First-principles data

Formula, Symmetry, Functional, Density of states within about 0.2 eV of the Fermi level [states/eV per atom], Mean Fermi velocity [10⁵ m/s], Shear modulus (Hill average) [GPa], Young's modulus (Hill average) [GPa], Elastic constant C11 [GPa], Elastic constant C12 [GPa]
RuNaS2, P-3m1, r2SCAN, 1.037, 1.931, 34.32, 89.32, 138.5, 76.21